Computed values

Task: estimate the PBEsol on HSE06 geometries result for manganese substituting for gallium neighboring the gallium vacancy in wurtzite gallium nitride [#186] (charge -3, spin 2, about Cs symmetry, nucleus: Ga with 4 N at 1.85 to 1.99 Å, 3.11 Å from the atom with the most spin, mean of 2 alike) (remark: may be spin-contaminated).
Answer: quadrupole coupling eQVzz/h of ⁶⁹Ga -31.2 MHz and net spin on the atom (in its Voronoi cell) 0.011 electrons

Task: estimate the r2SCAN on HSE06 geometries result for calcium substituting for gallium neighboring tin substituting for gallium in monoclinic gallium(III) oxide (charge +1, spin 1/2, on the Ga site with 6 O at a mean 2.00 Å and the Ga site with 6 O at a mean 2.00 Å, about C1 symmetry, nucleus: Ga with 4 O at 1.81 to 1.90 Å, 1.9 Å from the atom with the most spin).
Answer: quadrupole coupling eQVzz/h of ⁶⁹Ga 31.9 MHz and net spin on the atom (in its Voronoi cell) -0.006 electrons